Simulation summary

Q: What does DFT-PBEsol give for GeO2 (C2/m, no. 12) (+1% uniaxial strain along [001], other dimensions held)?
A: The effective mass of electrons is 0.53 m0.

Q: What does DFT-PBEsol give for AlGaNb2O8 (Cm) (+0.5% uniaxial strain along [001]) (remark: doubtful)?
A: The effective mass of electrons is 1.39 m0.

Q: What does DFT (r2SCAN) give for RbZn2Cl5 (C2, no. 5)?
A: The effective mass of electrons is 0.46 m0.

Task: estimate the DFT (LDA) result for KHSO3 (P-1).
Answer: effective mass of electrons 1.46 m0